DFT results

When cubic Ir (110) on half-Heusler LiZnN (110) is calculated with r²SCAN+rVV10 (remark: this method failed a lab check: work of separation), the work of separation is 2.96 J/m². When cubic GaAs (100) on a monoclinic NdS2 (100) substrate is calculated with r²SCAN+rVV10 with HSE06 band edges (remark: 4f levels left out), the valence offset (film less substrate) is 1.18 eV and the conduction offset (film less substrate) is 1.46 eV.